crystal & space group & functional & result & measured \\
\hline
CsPd$_3$Pb$_5$ & P6/mmm, No. 191 & DFT-r2SCAN & density 9.07 g/cm³; energy above competing phases 48 meV/atom; cohesive energy 3.27 eV/atom; states at Fermi level 0.85 per eV per atom & - \\
B1 CdO & - & DFT-r2SCAN & density 8.18 g/cm³; energy above competing phases -339 meV/atom; cohesive energy 3.21 eV/atom & density 8.15 g/cm³ (rock-salt), cohesive energy 148 kcal/mol, or 3.21 eV per atom \\
MgZrTeO$_6$ & P312, No. 149 & DFT-r2SCAN & density 5.19 g/cm³; cohesive energy 5.27 eV/atom & - \\
D019 Ti$_3$Al & - & DFT-r2SCAN & density 4.28 g/cm³; energy above competing phases -41 meV/atom; cohesive energy 4.71 eV/atom; states at Fermi level 0.53 per eV per atom & density 4.183 g/cm³ (α2, D0_19) \\
ThRh2B2C & I4/mmm & DFT-r2SCAN & density 10.26 g/cm³; energy above competing phases -35 meV/atom; cohesive energy 6.88 eV/atom; states at Fermi level 0.18 per eV per atom & - \\
Tl$_2$MgCl$_4$ & I4/mmm, No. 139 & DFT-r2SCAN & density 4.88 g/cm³; energy above competing phases -1 meV/atom & - \\
TiIr & P4/mmm & DFT-r2SCAN & density 13.41 g/cm³; energy above competing phases 24 meV/atom; cohesive energy 6.84 eV/atom; states at Fermi level 0.93 per eV per atom & - \\
RbBaPt4 & F-43m & DFT-PBE & density 13.02 g/cm³; energy above competing phases 3 meV/atom; cohesive energy 4.59 eV/atom; states at Fermi level 0.32 per eV per atom & - \\
L10 PtCd & - & DFT-PBE & density 14.59 g/cm³; energy above competing phases -56 meV/atom; cohesive energy 3.46 eV/atom; states at Fermi level 0.28 per eV per atom & - \\
YRh$_2$Si$_2$ & I4/mmm, No. 139 & DFT-PBEsol & density 7.30 g/cm³; states at Fermi level 0.45 per eV per atom & - \\
Rb$_2$Li$_6$Pd & P$\bar{3}$m1, No. 164 & DFT-r2SCAN & density 1.85 g/cm³; energy above competing phases 71 meV/atom; cohesive energy 1.73 eV/atom; states at Fermi level 0.41 per eV per atom & - \\
Tm$_2$Ni$_4$ZnIn & Pmm2, No. 25 & DFT-PBEsol & density 9.81 g/cm³; states at Fermi level 0.63 per eV per atom & - \\
ZrPd3 & Pm-3m & DFT-r2SCAN & density 10.65 g/cm³; energy above competing phases 27 meV/atom; cohesive energy 5.31 eV/atom; states at Fermi level 0.25 per eV per atom & - \\
Ir$_7$Al & Fm$\bar{3}$m, No. 225 & DFT-r2SCAN & density 20.19 g/cm³; energy above competing phases 11 meV/atom; cohesive energy 6.93 eV/atom; states at Fermi level 0.64 per eV per atom & - \\
KAlSi & P4/nmm, No. 129 & DFT-PBE & density 2.05 g/cm³; energy above competing phases -53 meV/atom; cohesive energy 3.06 eV/atom; states at Fermi level 0.16 per eV per atom & - \\
Rb$_4$P$_2$S$_6$ & C2/m, No. 12 & DFT-r2SCAN & density 2.51 g/cm³; energy above competing phases 41 meV/atom; cohesive energy 3.37 eV/atom & - \\